ZnMoN2 (P63mc), +1% biaxial strain in the (10-10) plane by PET-MAD-S 1.6 (machine-learned potential) -> lowest zone-centre optic mode frequency (negative when imaginary) 60.18 cm-1
MgAlPSe (R3m) by HSE -> lowest zone-centre optic mode frequency (negative when imaginary) 79.55 cm-1
intermetallic WPd3 (I4/mmm), external pressure of 5 GPa by GGA-PBEsol -> lowest zone-centre optic mode frequency (negative when imaginary) 131.4 cm-1
CsNaOsO4 (I-4) by r²SCAN+D3(BJ) -> lowest zone-centre optic mode frequency (negative when imaginary) 73.62 cm-1, mean high-frequency relative permittivity 2.487, directionally averaged long-wavelength refractive index 1.577
MnAu2 (I4/mmm), on the lattice of TiAu2 by HSE -> lowest zone-centre optic mode frequency (negative when imaginary) 103.6 cm-1
RbKF2 (Fm-3m) by PET-MAD-S 1.6 (machine-learned potential) -> lowest zone-centre optic mode frequency (negative when imaginary) 126.3 cm-1
intermetallic ZrPt (Pmma), cell parameters taken from TiPt by HSE -> lowest zone-centre optic mode frequency (negative when imaginary) 85.82 cm-1
PbCrF6 (R-3), on the lattice of PbMoF6 by GGA-PBEsol -> lowest zone-centre optic mode frequency (negative when imaginary) 35.34 cm-1
SbBiTeSe2 (Cm) by LDA -> lowest zone-centre optic mode frequency (negative when imaginary) 38.39 cm-1
Ba2Zn2PSbF2 (P4mm) by GGA-PBEsol (remark: doubtful) -> lowest zone-centre optic mode frequency (negative when imaginary) 57.19 cm-1
delta′-NbN (P63/mmc), -0.5% biaxial strain in the (11-20) plane by PET-OMat-S (machine-learned potential) -> lowest zone-centre optic mode frequency (negative when imaginary) 183.2 cm-1
MgCd2HgSe4 (magnesium cadmium mercury selenide) (I-42m), +2.4% (001) biaxial strain, out-of-plane dimension fixed by PET-MAD-S 1.6 (machine-learned potential) -> lowest zone-centre optic mode frequency (negative when imaginary) 37.84 cm-1